r2SCAN+rVV10 run on tetragonal KNa2At3 in I4/mmm finished: mh (∥ ab) = 1.9 m0, hole effective mass along [001] = 2.0 m0
r2SCAN+U run on trigonal BaVMo2O8 in P-3m1 finished: mh (∥ ab) = 1.9 m0, hole effective mass along [001] = 9.2 m0
r2SCAN+rVV10 run on orthorhombic SmYS2Br2 in Pmm2 finished: hole mass along the b-axis = 0.22 m0, hole eff. mass (a direction) = 1.1 m0
r2SCAN meta-GGA run on monoclinic Na4SnGe2S6 in C2 finished: effective hole mass mh parallel to [101] = 1.4 m0, hole effective mass at 8° from [10−1] = 5.7 m0, hole mass along the b-axis = 5.9 m0
r2SCAN meta-GGA run on rhombohedral Na3Tl3SnO8 in R-3m finished: mh (∥ ab) = 1.9 m0
r2SCAN meta-GGA run on orthorhombic CsNaHfO3 in Cmcm finished: hole effective mass along [001] = 0.84 m0, hole mass along the b-axis = 6.7 m0, hole eff. mass (a direction) = 12 m0
r2SCAN meta-GGA run on orthorhombic ordered Na2AuAs0.5P0.5 in Amm2 finished: hole eff. mass (a direction) = 0.17 m0, hole effective mass along [001] = 1.4 m0, hole mass along the b-axis = 1.6 m0
r2SCAN+rVV10 run on triclinic C24H18N6 in P-1 finished: mh at 3° to [100] = 0.85 m0, hole effective mass at 10° from [01−1] = 5.0 m0, hole effective mass at 5° from [1−1−1] = 26 m0
r2SCAN meta-GGA run on Na2U2SiO8F2 in I41/amd finished: mh (∥ ab) = 1.7 m0, hole effective mass along [001] = 3.4 m0
r2SCAN meta-GGA run on alpha-CuNb2O6 finished: hole effective mass at 22° from the normal to the bc plane = 20 m0, hole effective mass mh* at 22° from [001] = 21 m0
r2SCAN+U+rVV10 run on monoclinic SrIn2TiF8 in P2/m finished: hole mass along the b-axis = 0.65 m0, hole effective mass at 16° from the normal to the bc plane = 1.1 m0, hole effective mass mh* at 16° from [001] = 4.8 m0
r2SCAN+rVV10 run on KIn2TaCl8 in P-1 finished: hole effective mass at 5° from [1−11] = 0.76 m0, hole effective mass at 19° from [1−1−1] = 1.2 m0, hole effective mass at 21° from [11−1] = 1.7 m0
r2SCAN meta-GGA run on rhombohedral ordered Rb0.5K0.5GaH4 in R-3 finished: mh (∥ ab) = 3.3 m0, hole effective mass along [001] = 6.9 m0
r2SCAN meta-GGA run on orthorhombic Na2UMo2O10 in P2_12_12_1 finished: hole eff. mass (a direction) = 2.2 m0, hole effective mass along [001] = 4.5 m0
r2SCAN+rVV10 run on tetragonal Tl2CdGeS4 in I-42m finished: mh (∥ ab) = 0.51 m0, hole effective mass along [001] = 4.0 m0
r2SCAN+rVV10 run on triclinic CaSn4Se6 in P1 finished: mh at 11° to [100] = 0.22 m0, hole mass mh at 9° off the b-axis = 0.78 m0, effective hole mass along a direction tilted 9° from the normal to the a–b plane = 1.8 m0
r2SCAN+rVV10 run on triclinic AgRe2O8 in P-1 finished: hole mass mh at 6° off the b-axis = 3.0 m0, effective hole mass along a direction tilted 5° from the normal to the a–b plane = 9.5 m0, hole effective mass at 7° from the normal to the bc plane = 18 m0
r2SCAN meta-GGA run on triclinic Na2LiHgF6 in P1 finished: hole effective mass at 16° from [1−1−1] = 2.4 m0, hole effective mass at 12° from [1−11] = 7.9 m0, hole effective mass at 19° from [11−1] = 11 m0
r2SCAN+U run on trigonal Ba3Ta2VO9 in P-3m1 finished: mh (∥ ab) = 1.8 m0, hole effective mass along [001] = 32 m0
r2SCAN meta-GGA run on K2NaLaF6 in P21/c finished: hole effective mass along [001] = 8.2 m0, hole mass along the b-axis = 20 m0
r2SCAN+rVV10 run on monoclinic AgPSe4 in C2/c finished: hole effective mass at 5° from the normal to the bc plane = 0.43 m0, hole mass along the b-axis = 0.47 m0, hole effective mass mh* at 5° from [001] = 1.8 m0
r2SCAN+rVV10 run on LiLaCl4 in I41/a finished: mh (∥ ab) = 7.9 m0, hole effective mass along [001] = 2.5 m0
r2SCAN+rVV10 run on tetragonal ErOBr in P4/nmm finished: mh (∥ ab) = 2.2 m0, hole effective mass along [001] = 1.1 m0
r2SCAN+U run on Mg14FeVO16 in P4/mmm finished: hole effective mass along [001] = 29 m0